DFT results

platinum monoboride (PtB) [I4/mmm, #139] was studied in HISS+SOC, where its density of electronic states g(E) within roughly 0.4 eV on either side of the Fermi level equals 0.073 states/eV per atom.
Rb2PbZnF6 [Fm-3m, #225] (at a pressure of 7.5 GPa) was studied in HSE06, where its computed band gap equals 5.42 eV.
In2Ga3BP6 [Pmm2] was studied in PBEsol, where its speed of sound (shear waves, polycrystal) equals 3.275 km/s and its Debye temperature from elastic constants equals 398.9 K.
Nb3Zn [Pm-3m, #221] was studied in HSE06, where its heat of formation equals 0.04 eV/atom.
TlSbF4 [C2, #5] ((001) plane strained biaxially by +1%) was studied in HISS, where its lowest q = 0 optical phonon frequency ν_opt (minus sign if imaginary) equals 38.96 1/cm.
Ti4In3 [P6/mmm, #191] was studied in optB86b-vdW, where its heat of formation equals -0.02 eV/atom.
Within HSE06, AuAg4Sn [C2/m, #12] is found to have a cell volume per atom of 18.6 A^3/atom.
CuGaTe2 [R-3m] was studied in r²SCAN+D4, where its heat of formation equals -0.11 eV/atom. Experimentally, CuGaTe2 (I-42d) has a formation enthalpy of -168.2 kJ/mol.
Within HISS, Hf3Mn2In [Cmmm, #65] (remark: doubtful: a missing or small moment may come from starting with too little spin, or none) is found to have a density of electronic states g(E) within roughly 0.2 eV on either side of the Fermi level of 0.487 states/eV per atom.
In2GaAl2Sb5 [I-4m2] was studied in optB86b-vdW (remark: doubtful: the gap is so narrow that the bands may be inverted), where its conduction-band effective mass equals 0.02 m₀.
L12 TiZn3 [Pm-3m] was studied in PET-OMAD-S (machine-learned potential) (remark: without LO-TO splitting), where its top zone-centre optical mode equals 252 1/cm.
Pd3PtAg2S6 [P-3m1, #164] (at a pressure of 8 GPa) was studied in B1WC, where its computed direct band gap equals 1.031 eV.